Substitutional Bi (Au site) at the 1/2⟨110⟩ dislocation of 60° character in gold in Fm-3m, No. 225 (dislocation with b = 1/2⟨110⟩ lying along ⟨110⟩ in the (111) slip plane, defect–image distance 8.7 Å along the line) was studied in PBEsol, where its dNN(Bi) in the bulk equals 2.93 angstrom and its Löwdin charge of Bi in the bulk equals -0.36 e.